* Ca2NiGe2 in C2/m: r²SCAN average interband dielectric loss factor ε″ over the 800–2500 nm band 15
* Sc2Nb3Ge3 in Amm2: r²SCAN Bader partial charge averaged over Sc sites 1.44 e, Bader partial charge averaged over Nb sites 0.60 e, Bader partial charge averaged over Ge sites -1.57 e
* barium bismuth sulfide (Ba₂Bi₂S₅) in C2/m, monoclinic: r2SCAN + SOC valence-band spin-splitting energy 0.00 meV, α (VB spin splitting) 0.00 eV Å, spin-orbit-induced spin splitting in the conduction band 0.00 meV, k-linear conduction-band spin-splitting coefficient 0.00 eV Å
* L12 Ni3Pt in Pm-3m: r²SCAN R at λ = 450 nm 68 %, R at λ = 550 nm 70 %, R at λ = 633 nm 70 %, R at λ = 650 nm 70 %
* yttrium iron cobalt boride (YFe₂Co₂B) in Cmm2, orthorhombic: r²SCAN Y 4d orbital occupancy per atom 2.3, DOS-weighted average of E − EF over occupied Y 4d states -2.63 eV, Fe 3d orbital occupancy per atom 6.7, DOS-weighted average of E − EF over occupied Fe 3d states -2.71 eV, Co 3d orbital occupancy per atom 7.8, DOS-weighted average of E − EF over occupied Co 3d states -2.48 eV
* barium yttrium antimonide (Ba₃YSb₃) in C2/c, monoclinic: HSE calculated direct band gap 0.96 eV, calculated fundamental gap including spin–orbit effects 0.68 eV, calculated smallest direct gap including spin–orbit coupling (SOC) 0.90 eV
* Bi₃Mn₂Sb₃O₁₄ in R3̄m, rhombohedral: r2SCAN+U me* (∥ ab) 0.54 m₀, electron effective mass along [001] 0.92 m₀
* sodium scandium vanadium telluride (Na₄Sc₃VTe₈) in R3̄m, rhombohedral: r2SCAN+rVV10 ΔHf -1.24 eV atom⁻¹
* cadmium plutonium oxide (Cd₃PuO₆) in P1̄, triclinic: r2SCAN+U Cd 4d orbital occupancy per atom 9.9, DOS-weighted average of E − E_VBM over occupied Cd 4d states -6.75 eV, Pu 6d orbital occupancy per atom 1.7, DOS-weighted average of E − E_VBM over occupied Pu 6d states -3.79 eV, Pu 5f orbital occupancy per atom 4.7, DOS-weighted average of E − E_VBM over occupied Pu 5f states -1.89 eV
* CH3NH3SnBr3 in Pm: r2SCAN+rVV10 N 2p orbital occupancy per atom 3.6, DOS-weighted average of E − E_VBM over occupied N 2p states -10.26 eV, H 1s orbital occupancy per atom 0.5, DOS-weighted average of E − E_VBM over occupied H 1s states -8.15 eV, Sn 5s orbital occupancy per atom 1.9, DOS-weighted average of E − E_VBM over occupied Sn 5s states -6.30 eV
* Ca4Pd in Ibam: r²SCAN ΔHf -0.29 eV atom⁻¹
* CsRbPo4 in P4/mmm: r2SCAN+rVV10 shortest Po–Po distance 3.32 Å, minimum rubidium–polonium bond distance d_min 3.81 Å, minimum cesium–polonium bond distance d_min 3.96 Å
* Nb₂FePt₉ intermetallic in P4/mmm, tetragonal: r²SCAN Fe spin moment magnitude (with SOC) 3.45 μB
* iron(II) molybdate in P2₁/c, monoclinic: r2SCAN+U mean Bader atomic volume of iron 9.8 Å^3, mean Bader atomic volume of molybdenum 10.9 Å^3, mean Bader atomic volume of oxygen 15.1 Å^3
* Cu3Se2 in P-421m: r²SCAN volume-normalised absorption cross-section of a small spherical particle in water over 400–700 nm 10 μm²/μm³, volume-normalised absorption cross-section of a small spherical particle in water over 700–1350 nm 13 μm²/μm³
* Sr2CuSn6 in Amm2: r²SCAN ΔHf -0.37 eV atom⁻¹